DFT results

Compound	Space group	System	Functional	Result
CaPt5	No. 191	-	DFT (PBE)	density of electronic states g(E) within roughly 0.2 eV on either side of the Fermi level 0.623 states/eV per atom
SiC	No. 194	+2% uniaxial deformation along [11-20]	DFT (PBE)	density of electronic states g(E) within roughly 0.2 eV on either side of the Fermi level 0.111 states/eV per atom; strain energy Es 5.372 meV per atom; longitudinal stress in uniaxial tension (+) or compression (−) 10.06 GPa
VNbS4	-	nanosheet, +1% uniaxial strain along the shortest lattice vector	DFT (PBE)	density of electronic states g(E) within roughly 0.2 eV on either side of the Fermi level 0.420 states/eV per atom; near-EF spin polarization -31.07 %; largest on-site spin moment 1.025 Bohr magnetons; strain energy Es 0.715 meV per atom; uniaxial stress (tension positive) 0.841 N/m
Ir3Al	No. 221	-	rev-vdW-DF2	density of electronic states g(E) within roughly 0.2 eV on either side of the Fermi level 1.042 states/eV per atom; average Fermi velocity 3.313 10⁵ m/s